With DFT (r2SCAN), we obtain for triclinic RhSi4As4 (space group No. 1) a compression modulus of 91 GPa.
With r²SCAN+rVV10, we obtain for monoclinic C12H11N5O (space group No. 4) an energy offset between the first and second valence bands of 0.00 eV.
With r²SCAN+rVV10, we obtain for cubic Li3TlTiSe4 (space group No. 215) an EFG tensor eigenvalue Vzz for Se of 1.28 ×10²¹ V/m² and an asymmetry parameter of the electric field gradient at Se of 0.00.
Calculations on hexagonal Ti4C2BiS (space group No. 187) with DFT (r2SCAN) yield a bandwidth of hyperbolic dispersion of 0.00 eV and an avg. Im ε_inter for λ from 800 to 2500 nm of 34.
Calculations on cubic Co2AuTe4 (space group No. 227) with DFT (r2SCAN) yield a mean Bader atomic volume of cobalt of 12.4 Å3, a mean Bader atomic volume of gold of 27.7 Å3 and a mean Bader atomic volume of tellurium of 27.5 Å3.
Calculations on trigonal HfTi3As2P2 (space group No. 156) with DFT (r2SCAN) yield an ε2^inter(3 eV) of 16 and an ε2^inter(5 eV) of 9.4.
Calculations on LiPb2GaCl6 (space group R3) with r²SCAN+SOC yield a hole-band spin splitting of 0.00 meV, a spin splitting of the conduction band of 230 meV and a k-linear conduction-band spin-splitting coefficient of 1.0 eV Å.
Calculations on monoclinic Li3FeO4 (space group No. 13) with r²SCAN+U yield a theoretical smallest valence-to-conduction band separation at the same k-point of 1.63 eV.
With r²SCAN+SOC, we obtain for monoclinic K2HfBr4Cl2 (space group No. 12) a hole-band spin splitting of 0.00 meV, a valence-band spin-splitting coefficient α of 0.00 eV Å, a ΔSO (conduction band) of 0.30 eV, a spin splitting of the conduction band of 0.00 meV and a k-linear conduction-band spin-splitting coefficient of 0.00 eV Å.
Calculations on monoclinic MgAs4 (space group No. 14) with DFT (r2SCAN) yield an EFG tensor eigenvalue Vzz for Mg of 1.90 ×10²¹ V/m², an asymmetry parameter of the electric field gradient at Mg of 0.18, an absolute value of the nuclear quadrupole coupling constant of magnesium of 9.15 MHz and a highest nuclear quadrupole resonance frequency of magnesium of 2.73 MHz.
Calculations on rhombohedral Au3SbTe (space group No. 160) with hybrid DFT (HSE06) yield a theoretical band-gap energy of 0.00 eV.
With DFT (r2SCAN), we obtain for monoclinic Ti2Nb2C3 (space group No. 12) an absolute value of the nuclear quadrupole coupling constant of niobium of 68.4 MHz and a highest nuclear quadrupole resonance frequency of niobium of 11.3 MHz.